* Pd2CuAl (space group I4/mmm, #139), Fe replacing Pd (Fe(Pd)), with 6.25% iron: r²SCAN density of states within about 0.4 eV of the Fermi level 0.289 states/eV per atom, spin polarisation near the Fermi level -17.12 %, net spin moment of the cell 1.955 μB, largest spin moment on one atom 2.518 μB
* Tl2CrFI3 (space group Immm, #71): HISS largest spin moment on one atom 3.358 μB
* InGa4As2Sb3 (space group Cm, #8), neutral Ga on the As site (Ga(As)), relative to the pure elements, supercell of 30 atoms: HSE (remark: doubtful: it includes the strain energy of another functional's geometry) formation energy 2.02 eV
* Ti4Nb3VN8 (space group Cm, #8), Zr replacing Ti (Zr(Ti)) (site 3 of 4), 1 out of 12: r2SCAN+SOC substitution energy 0.28 eV
* Hf2Ga5(1 0 0) slab (space group P4/mbm, #127), 4.7 Å thick layer: r²SCAN (remark: doubtful: it includes the strain energy of another functional's geometry) surface energy 1.61 J/m²
* BaBi2O6 (space group Fddd), Mo substituting for Bi, 1 in 8: PET-OMAD-S (machine-learned potential) substitution energy -4.77 eV
* Ba2Mg5Ag5 (space group Pmmm): r²SCAN density of states within about 0.4 eV of the Fermi level 0.513 states/eV per atom
* BeSnSb2, (110)-oriented film, ~11 Å thick, indexed on the ordered crystal's axes: r²SCAN work function 4.67 eV
* InFeIr2O7 (space group Imma): GGA-PBEsol (remark: not the ground state) net magnetic moment 0.30 μB per atom
* La4BiAs2Se (space group P2/m, #10), W replacing Bi (W(Bi)), 1 out of 4: HSE density of states within about 0.4 eV of the Fermi level 0.188 states/eV per atom
* V7Ru(1 0 0) slab (space group I4/mmm, #139), 10.5 Å thick layer: AM05 (remark: doubtful: it includes the strain energy of another functional's geometry) surface energy 3.04 J/m²
* KBaTa2O6 (space group Fm-3m, #225): r2SCAN+SOC density of states within about 0.4 eV of the Fermi level 0.173 states/eV per atom
* rhombohedral Ba2BiTaO6, Y replacing Ta (Y(Ta)), 1 out of 4: MACE-MPA-0 (machine-learned potential) substitution energy 1.84 eV
* Ti6Bi2N(0001) slab (space group P-3m1, #164), 4.8 Å thick layer: HSE calculated band gap 0.00 eV
* CoC4N2H8O4 (space group C2/m, #12): PBEsol+DMFT largest lasting moment of a d shell in the paramagnet 2.871 μB, largest instantaneous moment of a d shell 2.896 μB
* Fe2NiP (space group I-4), (100) surface, 8.9 Å film: DFT-LDA net magnetic moment 1.13 μB per atom